[r²SCAN+D3(BJ)] Sn2ZrTe6 (space group C2/m, #12) (remark: doubtful: it relaxed to a cell whose proportions differ from the given one's by over 8%): DOS within ~0.2 eV of EF = 0.442 states/eV per atom, GH = 12.11 GPa, VRH-averaged elastic modulus E = 31.50 GPa, Poisson's ratio νH in the Hill approximation = 0.300